When Cu2ZnSiSe4 (space group Pmn21) (at 300 K) is calculated with r²SCAN, the phononic part of the thermal conductivity is 4.9 W/(m·K), the kL (no isotope scattering) is 4.9 W/(m·K), the phonon thermal conductivity κph in grains of size 100 nm is 2.1 W/(m·K), the lattice heat diffusivity is 2.7 mm²/s, the isochoric heat capacity per unit volume is 1.82 MJ/(m³ K) and the heat-capacity-weighted mean anharmonic linewidth relative to frequency (%) is 2.1. We ran r²SCAN on Bi2O2(SeO4) (space group Ccce) (at 300 K) and found that its phononic part of the thermal conductivity is 1.6 W/(m·K), its kL (no isotope scattering) is 1.6 W/(m·K), its phonon thermal conductivity κph in grains of size 100 nm is 1.4 W/(m·K), its lattice heat diffusivity is 0.67 mm²/s, its isochoric heat capacity per unit volume is 2.36 MJ/(m³ K) and its heat-capacity-weighted mean anharmonic linewidth relative to frequency (%) is 6.9. We ran r2SCAN+U on FeHfSbO6 (space group P42nm) (at 300 K) and found that its phononic part of the thermal conductivity is 12 W/(m·K), its kL (no isotope scattering) is 12 W/(m·K), its phonon thermal conductivity κph in grains of size 100 nm is 6.6 W/(m·K), its lattice heat diffusivity is 4.3 mm²/s, its isochoric heat capacity per unit volume is 2.68 MJ/(m³ K) and its heat-capacity-weighted mean anharmonic linewidth relative to frequency (%) is 1.5. When LiNbO3-type lithium osmate (temp. 600 K) is calculated with r²SCAN, the phononic part of the thermal conductivity is 7.9 W/(m·K), the kL (no isotope scattering) is 7.9 W/(m·K), the phonon thermal conductivity κph in grains of size 100 nm is 5.8 W/(m·K), the lattice heat diffusivity is 2.0 mm²/s, the isochoric heat capacity per unit volume is 3.89 MJ/(m³ K) and the heat-capacity-weighted mean anharmonic linewidth relative to frequency (%) is 3.9.